DFT results

We ran r2SCAN meta-GGA on Ca2GeZn3 in Pmc21 and found that its elastic constant (C44) is 30.6 GPa, its elastic constant (C55) is 36.5 GPa and its elastic constant (C66) is 58.1 GPa.

When CoMn3Sc2 in Cmcm is calculated with r2SCAN meta-GGA, the elastic constant (C44) is 61.1 GPa, the elastic constant (C55) is 64.5 GPa and the elastic constant (C66) is 54.0 GPa.

When InK2P2S7 in C2/m is calculated with r²SCAN+rVV10 (remark: elastically unstable), the elastic constant (C46) is 4.6 GPa.

We ran r2SCAN meta-GGA on CuTi2Zn6 in Cmmm and found that its elastic constant (C11) is 205 GPa, its elastic constant (C12) is 81.3 GPa, its elastic constant (C13) is 58.5 GPa, its elastic constant (C22) is 145 GPa, its elastic constant (C23) is 81.5 GPa and its elastic constant (C33) is 166 GPa.

When BaIn2Ge2 in P-3m1 is calculated with r2SCAN meta-GGA, the elastic constant (C11) is 97.0 GPa, the elastic constant (C12) is 23.1 GPa, the elastic constant (C13) is 25.0 GPa, the elastic constant (C33) is 78.8 GPa, the elastic constant (C44) is 20.2 GPa and the elastic constant (C14) is 4.8 GPa.

We ran r2SCAN meta-GGA on LiP5 in Pna21 and found that its elastic constant (C44) is 17.0 GPa, its elastic constant (C55) is 37.5 GPa and its elastic constant (C66) is 14.5 GPa.

We ran r²SCAN+rVV10 on CrTe6V2 in C2/m and found that its elastic constant (C44) is 19.9 GPa, its elastic constant (C55) is 16.6 GPa, its elastic constant (C66) is 16.4 GPa, its elastic constant (C15) is 5.0 GPa, its elastic constant (C25) is 3.5 GPa and its elastic constant (C35) is 8.5 GPa.

When NiSO3·6H2O in R3 is calculated with r²SCAN+U+rVV10, the elastic constant (C11) is 71.6 GPa, the elastic constant (C12) is 44.0 GPa, the elastic constant (C13) is 32.3 GPa, the elastic constant (C33) is 35.9 GPa, the elastic constant (C44) is 10.9 GPa and the elastic constant (C14) is -1.5 GPa.

When Al3Hf3MnSi2 in P-62m is calculated with r2SCAN meta-GGA, the elastic constant (C11) is 231 GPa, the elastic constant (C12) is 76.6 GPa, the elastic constant (C13) is 92.4 GPa, the elastic constant (C33) is 243 GPa and the elastic constant (C44) is 122 GPa.

We ran r2SCAN meta-GGA on WMnIr2 in P4/mmm and found that its elastic constant (C11) is 421 GPa, its elastic constant (C12) is 190 GPa, its elastic constant (C13) is 206 GPa, its elastic constant (C33) is 507 GPa, its elastic constant (C44) is 205 GPa and its elastic constant (C66) is 250 GPa.

When C8H8CdN6S2 in P21/c is calculated with r²SCAN+rVV10, the elastic constant (C44) is 10.4 GPa, the elastic constant (C55) is 5.3 GPa, the elastic constant (C66) is 7.2 GPa, the elastic constant (C15) is 4.9 GPa, the elastic constant (C25) is -0.8 GPa and the elastic constant (C35) is 0.4 GPa.

We ran r2SCAN meta-GGA on BInPtRh2 in P4/mmm and found that its elastic constant (C11) is 353 GPa, its elastic constant (C12) is 141 GPa, its elastic constant (C13) is 130 GPa, its elastic constant (C33) is 398 GPa, its elastic constant (C44) is 47.9 GPa and its elastic constant (C66) is 76.9 GPa.